DFT results

Formula	Case	Functional	Result
intermediate 2 of the SiF3-GeH3 + HF2⁻ reaction in water (Si–Ge scission, cluster model of SiGe)	3 further explicit waters, etchant at 1 mol/L, associative path; at this point: adduct	B3LYP-D4/C-PCM	Si-Ge distance (bond to the leaving group) 2.452 Å
second intermediate in the aqueous cleavage of the Si-Ge bond of Si(GeH3)2(OH)-GeH3 (a cluster model of SiGe) by F⁻	3 further explicit waters, etchant at 1 mol/L, associative path; at this point: with the bond broken and a new group on the center	B3LYP-D4/C-PCM	Si-Ge distance (bond to the leaving group) 3.417 Å; Si-F distance (new bond) 1.663 Å; angle between the new bond and the bond to the leaving group 179 degrees
first transition state in the aqueous cleavage of the Si-Ge bond of Si(OSiH3)3-GeH3 (a cluster model of SiGe under its native oxide) by F⁻	3 further explicit waters, etchant at 1 mol/L, associative path; at this point: Si-F forms	B3LYP-D4/C-PCM	Si-Ge distance (bond to the leaving group) 2.369 Å; magnitude of the imaginary frequency 81 cm-1; Si-F distance (forming bond) 2.284 Å; angle between the forming bond and the bond to the leaving group 77 degrees
the first intermediate in the aqueous cleavage of the Si-Ge bond of Si(GeH3)(OH)2-GeH3 (a cluster model of SiGe) by H3PO4	3 further explicit waters, etchant at 1 mol/L, associative path; at this point: adduct	B3LYP-D4/C-PCM	Si-Ge distance (bond to the leaving group) 2.410 Å
third transition state in the aqueous cleavage of the Si-Ge bond of Si(GeH3)(OH)2-GeH3 (a cluster model of SiGe) by OH⁻ with N(CH3)4⁺	3 further explicit waters, etchant at 1 mol/L, its parts already together, associative path; at this point: H transfer	B3LYP-D4/C-PCM	Si-Ge distance (bond to the leaving group) 4.167 Å; magnitude of the imaginary frequency 1422 cm-1
first intermediate in the aqueous cleavage of the Si-Ge bond of SiH(OH)2-GeH3 (a cluster model of SiGe) by F⁻	3 further explicit waters, etchant at 1 mol/L, associative path; at this point: adduct	B3LYP-D4/C-PCM	Si-Ge distance (bond to the leaving group) 2.406 Å; Si-F distance (new bond) 1.789 Å; angle between the new bond and the bond to the leaving group 86 degrees
third transition state in the aqueous cleavage of the Si-Ge bond of SiH2(OH)-Ge(SiH3)3 (a cluster model of SiGe) by water	3 further explicit waters, in pure water, associative path; at this point: H transfer	B3LYP-D4/C-PCM	Si-Ge distance (bond to the leaving group) 4.868 Å; magnitude of the imaginary frequency 1408 cm-1
second intermediate in the aqueous cleavage of the Si-Ge bond of SiH(GeH3)F-GeH3 (a cluster model of SiGe) by water	3 further explicit waters, in pure water, associative path; at this point: with the bond broken and a new group on the center	B3LYP-D4/C-PCM	Si-Ge distance (bond to the leaving group) 4.313 Å; Si-O distance (new bond) 1.647 Å; angle between the new bond and the bond to the leaving group 40 degrees